formula & symmetry & case & functional & result \\
\hline
HfTiSb & I4/mmm, tetragonal & in the TiTaSb lattice & r2SCAN & mean distance to the nearest neighbour 2.733 Å; mean distance from the Hf site to its 12 nearest neighbours 2.965 Å \\
AcSCl & F-43m & +1% biaxial strain in the (111) plane, other dimensions held & r2SCAN & mean distance to the nearest neighbour 3.064 Å; shortest distance from Cl to its first shell of neighbours 3.068 Å; longest distance from Cl to its first shell of neighbours 3.080 Å \\
ordered Mg0.5Cd0.25Hg0.25S0.5Se0.5 & Pmm2, orthorhombic & (010) biaxial strain, ε∥ = +3%, ε⊥ = 0 & r2SCAN & mean distance to the nearest neighbour 2.572 Å; shortest distance from Mg to its first shell of neighbours 2.529 Å; longest distance from Mg to its first shell of neighbours 2.612 Å \\
Cu2YMg & Fm-3m, cubic & in the MgYAu2 lattice & r2SCAN & mean distance to the nearest neighbour 2.986 Å; mean distance from the Cu site to its 8 nearest neighbours 2.986 Å \\
BaCaAsBr & R-3m & on the lattice of BaCaSbBr & r2SCAN & mean distance to the nearest neighbour 3.148 Å; mean distance from the As site to its 4 nearest neighbours 3.099 Å \\
Ga2AgCuSe2Te2 & P1, triclinic & in the CuAgAl2Se2Te2 lattice & r2SCAN & mean distance to the nearest neighbour 2.497 Å; mean distance from the Ga site to its 4 nearest neighbours 2.538 Å \\
CdY2ScN & P4/mmm & on the lattice of MgY2ScN & r2SCAN & mean distance to the nearest neighbour 2.533 Å; mean distance from the Cd site to its 12 nearest neighbours 3.376 Å \\
In2ScLaO6 & R-3, rhombohedral & under uniaxial strain of +1.6% in the [11-20] direction, other dimensions fixed & r2SCAN & mean distance to the nearest neighbour 2.160 Å; shortest distance from In to its first shell of neighbours 2.121 Å; longest distance from In to its first shell of neighbours 2.319 Å \\
MoTi5N6 & P4/mmm & on the lattice of ZrTi5N6 & r2SCAN & mean distance to the nearest neighbour 2.136 Å; mean distance from the Mo site to its 6 nearest neighbours 2.171 Å \\
Zn2Sc & Imma, orthorhombic & in the TmZn2 lattice & PBEsol & mean distance to the nearest neighbour 2.682 Å; mean distance from the Sc site to its 16 nearest neighbours 3.249 Å \\
Si7C & P-4m2, tetragonal & (001) biaxial strain, ε∥ = +1%, ε⊥ = 0 & r2SCAN & mean distance to the nearest neighbour 2.233 Å; shortest distance from Si to its first shell of neighbours 2.094 Å; longest distance from Si to its first shell of neighbours 2.320 Å \\
Sr2GeO4 & I4/mmm, tetragonal & (001) biaxial strain, ε∥ = +1.5%, ε⊥ = 0 & r2SCAN & mean distance to the nearest neighbour 2.089 Å; shortest distance from Ge to its first shell of neighbours 1.894 Å; longest distance from Ge to its first shell of neighbours 1.949 Å \\
La4SnGe3 & Cm & -3% biaxial strain in the (010) plane, other dimensions held & r2SCAN & mean distance to the nearest neighbour 2.920 Å; shortest distance from Sn to its first shell of neighbours 2.816 Å; longest distance from Sn to its first shell of neighbours 2.816 Å \\
Cu2GeSTe2 & Imm2, orthorhombic & under uniaxial strain of +3% in the [001] direction, other dimensions fixed & r2SCAN & mean distance to the nearest neighbour 2.410 Å; shortest distance from Cu to its first shell of neighbours 2.284 Å; longest distance from Cu to its first shell of neighbours 2.284 Å \\
Al3Zn2Mg & Cmmm, orthorhombic & in the MgZn2Ga3 lattice & PBEsol & mean distance to the nearest neighbour 2.808 Å; mean distance from the Al site to its 12 nearest neighbours 2.859 Å \\
Mg2Se3O & P21, monoclinic & in the Mg2S3O lattice & r2SCAN & mean distance to the nearest neighbour 2.094 Å; mean distance from the Se site to its first shell of neighbours 2.192 Å \\
Ga3As2Sb & Pmn21 & on the lattice of Al3As2Sb & r2SCAN & mean distance to the nearest neighbour 2.490 Å; mean distance from the Ga site to its 4 nearest neighbours 2.532 Å \\
ZrPbO4 & Cmmm & on the lattice of ZrSnO4 & r2SCAN & mean distance to the nearest neighbour 2.067 Å; mean distance from the Pb site to its 6 nearest neighbours 2.118 Å \\
ordered PbS0.25Se0.5Te0.25 & R3m, rhombohedral & (11-20) biaxial strain, ε∥ = +3%, ε⊥ = 0 & HSE06 & mean distance to the nearest neighbour 2.959 Å; shortest distance from S to its first shell of neighbours 2.842 Å; longest distance from S to its first shell of neighbours 3.353 Å \\
TiAg2CdS4 & I-4, tetragonal & in the MgAg2TiS4 lattice & r2SCAN & mean distance to the nearest neighbour 2.363 Å; mean distance from the Cd site to its 4 nearest neighbours 2.514 Å \\
WTa4 & R-3m, rhombohedral & in the V4W lattice & r2SCAN & mean distance to the nearest neighbour 2.595 Å; mean distance from the Ta site to its 14 nearest neighbours 2.789 Å \\
Ga2AlN2As & Cm & on the lattice of Ga2AlN2P & PBEsol & mean distance to the nearest neighbour 1.992 Å; mean distance from the As site to its 4 nearest neighbours 2.357 Å \\
PdMn8 & I4/mmm & on the lattice of PdNi8 & r2SCAN & mean distance to the nearest neighbour 2.373 Å; mean distance from the Mn site to its 12 nearest neighbours 2.494 Å \\
MgKPCl6 & P312, trigonal & (10-10) biaxial strain, ε∥ = +3.6%, ε⊥ = 0 & r2SCAN & mean distance to the nearest neighbour 2.471 Å; shortest distance from P to its first shell of neighbours 2.262 Å; longest distance from P to its first shell of neighbours 2.670 Å \\